* GeAsSe [Pnna], 2D sheet, 3 monolayers: PBEsol+D3(BJ) IP 5.55 eV
* BiSbSe2Te, 2D sheet: PBEsol IP 5.59 eV
* tetragonal germanium(IV) oxide(100), 4.4 Å thick layer: LDA IP 8.89 eV
* platinum disulphide (PtS2) [P-3m1], 2D sheet, 2 monolayers: optB88-vdW IP 6.01 eV